First-principles data

formula & symmetry & system & functional & remark & result \\
\hline
C on O's site with added H near the interface of amorphous Al2O3 on amorphous InGa3Zn2O8 & - & 5.9 Å into the amorphous InGa3Zn2O8 from interface 1 & r²SCAN & one site in one model; a metastable level in HSE06; the glass itself may hold the carrier; the passivant doesn't stay bonded at the defect; includes a wider rearrangement of the stack; the same calculation in HSE06 missed its lab check & ε(+4/+3) − E_VBM, a-InGa3Zn2O8 0.28 eV \\
β-Ga2O3 & C2/m & Sr on Ga's site, charge +1, spin 1, on the Ga site with 6 O at a mean 2.00 Å, about Cs symmetry, nucleus: Ga with 6 O at 1.93 to 2.07 Å, 2.07 Å from the atom with the most spin, mean of 2 alike & HSE & a lower, rearranged state exists; the isotropic part lacks core polarization & Fermi contact term for ⁶⁹Ga -17.0 MHz; dipolar hyperfine coupling T(⁶⁹Ga) (A∥ = A_iso + 2T) 0.28 MHz \\
amorphous In-Zn oxide (In:Zn = 2:1) & - & Zn atom (bonded to 4 O; 3.90 Å from the defect) at two interstitial H from a split H2 (charge 0; as one H on metal and a hydroxyl; the metals nearest to either H are Zn at 1.8 Å, In at 2.0 Å, Zn at 2.5 Å, In at 2.6 Å and In at 2.6 Å) & HSE06 on r2SCAN geometries & such values missed their lab check; a learned potential made the glass & ⁶⁷Zn quadrupolar coupling constant C_Q -19.2 MHz \\
amorphous mixed oxide of indium, gallium and zinc in the atomic proportions 2:3:1 & - & In atom (neighbours O at 2.07, 2.12 and 2.16 Å; H at 1.97 Å; nearest metal Ga at 2.99 Å; 1.79 Å from the defect) at an O vacancy with one H 2.3 Å away (charge 0; as H on metal; the missing O was bonded to 2 In and 1 Ga; the metals nearest to the vacant site are Ga at 1.7 Å, In at 1.8 Å, In at 2.5 Å, Ga at 2.9 Å and Zn at 3.1 Å) & LAK on r2SCAN geometries & not checked against measurements; a learned potential made the glass; the isotropic part lacks core polarization; this form is never the stable one in HSE06 & ¹¹⁵In hyperfine tensor average (Axx + Ayy + Azz)/3 1248 MHz; ¹¹⁵In HFCC (smallest-magnitude principal component) 1187 MHz; principal value of A(¹¹⁵In) with the second-largest magnitude 1204 MHz; strongest principal hyperfine coupling to the indium-115 nucleus 1353 MHz \\
Cl-covered Ge(001)-2×1 & - & reaction Sn (second layer) + Ge (top layer) → Sn (top layer) + Ge (second layer) (direct exchange between the top two layers; the two bonded atoms swap places directly, with no adatom or vacancy to help), surface supercell of 2.56 nm² & r2SCAN+rVV10 & - & zero-point vibrational contribution to the energy of reaction 0.00 eV \\
Ga-Zn-O in the amorphous phase (Ga:Zn at. ratio 2:1) & - & Ga atom (bonded to 4 O; 3.80 Å from the defect) at an O vacancy holding two H (charge 0; as two H on metals; the missing O was bonded to 2 Ga and 2 Zn; nearest metals Ga at 2.2 Å, Ga at 2.4 Å, Zn at 2.5 Å, Zn at 2.6 Å and Ga at 3.6 Å) & LAK on r2SCAN geometries & such values missed their lab check; a learned potential made the glass; the sign means little, as η is near 1 & ⁷¹Ga quadrupole coupling constant (C_Q) -13.1 MHz \\
amorphous In-Zn oxide (In:Zn = 5:1) & - & Zn atom (bonded to 4 O; 2.39 Å from the defect) (the lower in coupling of 2 such) at interstitial H (charge -1; as a hydroxyl; nearest metals Zn at 2.4 Å, Zn at 2.4 Å, Zn at 2.5 Å, In at 2.5 Å and In at 3.1 Å) & r²SCAN & such values missed their lab check; a learned potential made the glass; metals trap two of the electrons, and in HSE06 such forms are almost never as stable as charge +1; includes a lasting rearrangement of the glass & ⁶⁷Zn quadrupolar coupling constant C_Q -18.1 MHz; quadrupole asymmetry parameter η 0.48 \\
aqueous oxidation of the Si-Si bond of SiH2(SiH3)-SiH3 (a silicon cluster model) by H2O2 with H3O⁺ & - & 3 extra waters included explicitly, relative to the preassociated etchant at 1 M, single-step oxidation path & ωB97M-V/SMD//B3LYP-D4 & this method missed its lab check & electronic energy of the transition state relative to the separated reactants (2 Si-O bonds form, Si-Si breaks, O-O breaks and 2 H transfers) 78.8 kJ/mol \\
dissociation of adsorbed HCOOH into HCOO* and H* on Ru(10-15) carrying 0.6 p-cymene per nm² & - & 1.69 nm² cell, cymene: p-cymene & r2SCAN+rVV10//rev-vdW-DF2 & not checked against measurements; an adsorbed state may be short-lived; the search may have missed a lower arrangement of the layer & ΔrE for separately adsorbed species -1.25 eV \\
shorted FeCAP made of (001)-oriented Pca21 HfO2 and (111)-oriented, titanium-terminated TiC electrodes & - & 8 cation planes thick, rock-salt TiC strained to fit the film, abrupt single-domain model, polarization counted from cubic fluorite, at the interface that the polarization points toward & r2SCAN+rVV10 & not checked against measurements; the film became distorted at an interface; the film reconstructed here & density of atomic contacts across the interface between film-side O and electrode-side Ti 22.9 per nm²; shortest contact distance between film O and electrode Ti atoms 2.09 angstrom; mean interfacial bond length between film O and electrode Ti 2.24 angstrom; density of atomic contacts across the interface between film-side Hf and electrode-side Ti 25.5 per nm²; shortest contact distance between film Hf and electrode Ti atoms 2.90 angstrom; mean interfacial bond length between film Hf and electrode Ti 3.32 angstrom \\
2D NbOI2 (monolayer, NbOI2 prototype) & - & εxx = εyy = +1%, geometry optimized from a polar structure & r2SCAN+rVV10 & not checked against measurements & minimum bond length d(Nb–O) for Nb in 6-fold coordination 1.82 angstrom; max. Nb-O distance (Nb CN = 6) 2.11 angstrom; minimum bond length d(Nb–I) for Nb in 6-fold coordination 2.78 angstrom; max. Nb-I distance (Nb CN = 6) 2.90 angstrom \\
extra Pt atom in OSG (SiCOH) in which one quarter of the bridges are CH2 & - & defect charge +2, EF at mid-gap, mean over cells (lowest-energy site in each) & PBEsol on r2SCAN geometries & not checked against measurements; the glass is a bond-switching model & solution energy relative to bulk Pt 6.68 eV; solution energy relative to a free platinum atom 0.27 eV \\